Calculated properties

Task: estimate the hybrid DFT (HSE06) result for a nearest-neighbor N_O–V_O pair in argutite (germanium dioxide) (lowest-energy structure taken separately for each charge) (remark: not checked against measurements).
Answer: change in defect formation energy at -1.5% volumetric strain under hydrostatic deformation, charge state +1, Fermi level at the VBM 81 meV, change in defect formation energy at +1.5% volumetric strain under hydrostatic deformation, charge state +1, Fermi level at the VBM -91 meV, strain-induced shift in formation energy under -2% in-plane biaxial strain on (001), q = +1, EF = E_VBM 87 meV, strain-induced shift in formation energy under +2% in-plane biaxial strain on (001), q = +1, EF = E_VBM -178 meV, change in defect formation energy at -1% strain under uniaxial stress along [100] for charge state +1, most favorable orientation, Fermi level at the VBM 8 meV and change in defect formation energy at +1% strain under uniaxial stress along [100] for charge state +1, most favorable orientation, Fermi level at the VBM -28 meV